[optB88-vdW//rev-vdW-DF2] (102)-oriented Rh₂Si surface (Pnma), outer planes as cut: Si/Si2/Si/Rh at depths of 0.0/0.2/0.4/0.6 Å, axes: 5.5 × 3.9 × 7.4 Å (remark: not checked against measurements): surface energy (at mid-range chemical potentials) = 2.04 J/m^2